Simulation summary

HfZr<sub>2</sub>MoN<sub>4</sub> (#156), N<sub>i</sub> (q = 0) center, 32-atom simulation cell by r2SCAN meta-GGA -> largest displacement of a host atom 0.606 Å